Calculations on vanadium replacing molybdenum in MoNi2Si3 (space group Pmc21) (1 in 4) with r²SCAN+rVV10 yield a ΔE_sub of 0.13 eV.
Calculations on a neutral niobium vacancy defect (Vac_Nb) (site 1 of 5) in TaNb14Sn (space group P4/mmm) (32-atom cell, from the pure elements) with HSE (remark: doubtful: it includes the strain energy of another functional's geometry) yield an E_f of 2.86 eV.
With PET-OMat-S (machine-learned potential), we obtain for CoNi2RuCu3 (space group Imm2) a K0 of 178 GPa.
With r²SCAN+D3(BJ)-ATM, we obtain for Cu substituting for Sn in cubic BaSnO3 (space group Pm-3m) (1 in 7) a total spin magnetic moment of the cell of 1.019 Bohr magnetons and a largest single-site spin moment (m_max) of 0.687 Bohr magnetons.